bare amorphous Al2O3, surface O atom (bonded to H and 2 Al; level with the adsorbate-free surface's top heavy atom) beside reacted HCl (split into Cl (on Al) and H (on O)), coverage 0.90 per nm² / HSE06 ΔSCF on r²SCAN+rVV10 geometries (remark: its lab check passed, but had no case like this; one small patch, and a learned potential made the glass; other products may be lower) / O 1s core ionization energy (relative to the vacuum level of the surface with no adsorbate, calibrated using one experimental peak) 538.99 eV / XPS chemical shift of O 1s from the substrate component 2.16 eV
low-density amorphous InGaZnO₄ (5.53 g/cm³), O atom (bonded to 1 In, 1 Ga and 1 Zn; 2.48 Å from the defect) at an O vacancy holding one H (charge -1; as H on metal; the missing O was bonded to 1 In, 1 Ga and 2 Zn; nearest metals Ga at 1.9 Å, Zn at 2.0 Å, In at 2.2 Å, Zn at 2.7 Å and Ga at 3.5 Å) / HSE06 on r²SCAN geometries (remark: such values missed their lab check; a learned potential made the glass; it may ionize in a larger cell; metals trap two of the electrons, and in HSE06 such forms are almost never as stable as charge +1) / NQCC C_Q for ¹⁷O -4.00 MHz
non-crystalline In-Zn oxide of metal composition In:Zn = 1:3, O atom (bonded to 1 In and 3 Zn; 2.86 Å from the defect) at an O vacancy holding one H (charge +1; as H on metal; the missing O was bonded to 2 In and 1 Zn; nearest metals Zn at 1.8 Å, In at 2.1 Å, Zn at 2.7 Å, In at 2.7 Å and Zn at 2.9 Å) / r2SCAN (remark: not checked against measurements; a learned potential made the glass; includes a lasting rearrangement of the glass; without the cell's charged background, about 0.2 eV higher per unit of positive charge; with the core hole its sign may differ) / initial-state O 1s core-level shift (CLS) from the mean O binding energy in the defect-free film 0.10 eV / initial-state chemical shift of the O 1s XPS binding energy from the same atom's defect-free value -0.19 eV
Ru(EtCp)2 adsorbed on 4H-SiC(0001), with one OH on each top Si atom, coverage 1.02 per nm², intact / ωB97M-V//r²SCAN+rVV10 (remark: not checked against measurements; an idealized termination) / binding energy to the surface (negative if bound) -0.89 eV